First-principles data

KMnScF6 [P-31c, trigonal] by r2SCAN+U → size of the Mn NMR quadrupolar coupling CQ 15.6 MHz, highest NQR transition frequency for Mn 4.68 MHz, principal component of the electric field gradient at the scandium site 1.36 ×10²¹ V/m², quadrupole asymmetry parameter for scandium 0.00, size of the Sc NMR quadrupolar coupling CQ 7.23 MHz, highest NQR transition frequency for Sc 1.55 MHz
Rb2KSbBr6 [P21/c, monoclinic] by r2SCAN+rVV10 → size of the K NMR quadrupolar coupling CQ 0.868 MHz, highest NQR transition frequency for K 0.438 MHz, principal component of the electric field gradient at the antimony site 1.38 ×10²¹ V/m², quadrupole asymmetry parameter for antimony 0.31, size of the Sb NMR quadrupolar coupling CQ 18.1 MHz, highest NQR transition frequency for Sb 5.32 MHz
BaZnP2O7 (barium zinc diphosphate) [P-1, triclinic] by DFT (r2SCAN) → size of the Zn NMR quadrupolar coupling CQ 16.4 MHz, highest NQR transition frequency for Zn 4.42 MHz
Cs2CaPuBr6 [Fm-3m, cubic] by r2SCAN+U → size of the Ca NMR quadrupolar coupling CQ 0.045 MHz, highest NQR transition frequency for Ca 0.010 MHz, principal component of the electric field gradient at the bromine site 7.03 ×10²¹ V/m², quadrupole asymmetry parameter for bromine 0.05, size of the Br NMR quadrupolar coupling CQ 52.5 MHz, highest NQR transition frequency for Br 26.3 MHz
Li6NpO6 [R-3m, rhombohedral] by r2SCAN+U → size of the O NMR quadrupolar coupling CQ 1.48 MHz, highest NQR transition frequency for O 0.434 MHz
CaPd2SbH [Cmcm, orthorhombic] by DFT (r2SCAN) → size of the Pd NMR quadrupolar coupling CQ 74.4 MHz, highest NQR transition frequency for Pd 21.2 MHz, principal component of the electric field gradient at the antimony site 2.56 ×10²¹ V/m², quadrupole asymmetry parameter for antimony 0.60, size of the Sb NMR quadrupolar coupling CQ 33.6 MHz, highest NQR transition frequency for Sb 9.49 MHz
CaLaNiCu [Amm2, orthorhombic] by DFT (r2SCAN) → size of the La NMR quadrupolar coupling CQ 20.8 MHz, highest NQR transition frequency for La 4.36 MHz, principal component of the electric field gradient at the nickel site 4.27 ×10²¹ V/m², quadrupole asymmetry parameter for nickel 0.68, size of the Ni NMR quadrupolar coupling CQ 16.7 MHz, highest NQR transition frequency for Ni 8.99 MHz
VIr3Al2 [P4/mmm] by DFT (r2SCAN) → size of the Al NMR quadrupolar coupling CQ 0.919 MHz, highest NQR transition frequency for Al 0.276 MHz
RbTaH2Cl8 [P-1, triclinic] by r2SCAN+rVV10 → size of the Ta NMR quadrupolar coupling CQ 245 MHz, highest NQR transition frequency for Ta 47.6 MHz, principal component of the electric field gradient at the hydrogen site 2.17 ×10²¹ V/m², quadrupole asymmetry parameter for hydrogen 0.01, size of the H NMR quadrupolar coupling CQ 0.150 MHz, highest NQR transition frequency for H 0.113 MHz
MgS2O6F2 (magnesium fluorosulfate) [P-3, trigonal] by r2SCAN+rVV10 → size of the S NMR quadrupolar coupling CQ 13.5 MHz, highest NQR transition frequency for S 6.73 MHz, principal component of the electric field gradient at the oxygen site 13.5 ×10²¹ V/m², quadrupole asymmetry parameter for oxygen 0.16, size of the O NMR quadrupolar coupling CQ 8.38 MHz, highest NQR transition frequency for O 2.50 MHz
K2Ti2Sn2O7 [P-3m1, trigonal] by DFT (r2SCAN) → size of the Ti NMR quadrupolar coupling CQ 20.9 MHz, highest NQR transition frequency for Ti 4.49 MHz, principal component of the electric field gradient at the tin site -25.9 ×10²¹ V/m², quadrupole asymmetry parameter for tin 0.00
Rb3OBr [Pnma, orthorhombic] by r2SCAN+rVV10 → size of the Br NMR quadrupolar coupling CQ 19.6 MHz, highest NQR transition frequency for Br 10.1 MHz